LAK on r2SCAN geometries gives an H on metal at an O vacancy holding one H (charge -1; with two electrons trapped on metals) in amorphous InGaZnO$_{4}$ cooled from the melt at 270 K/ps (remark: such values missed their lab check, which had only other elements; a learned potential made the glass; most sites may ionize in a larger cell; some sites aren't minima in HSE06; most sites include a lasting rearrangement of the glass; most sites are probably less stable than at charge +1) a ²H C_Q magnitude (mean of 22 sites) of 0.068 MHz, a min. absolute ²H QCC (C_Q, 22 sites) of 0.039 MHz, a ²H quadrupole coupling e²qQ/h (C_Q), largest magnitude among 22 sites of 0.103 MHz, a standard deviation (1σ) of the magnitude of the ²H quadrupolar coupling constant C_Q over 22 sites of 0.019 MHz, a size of the quadrupole coupling C_Q of ²H (mean over the 6 sites where it's bonded to 1 Ga) of 0.079 MHz and a size of the quadrupole coupling C_Q of ²H (mean over the 3 sites where it's bonded to 1 Ga and 1 Zn) of 0.070 MHz.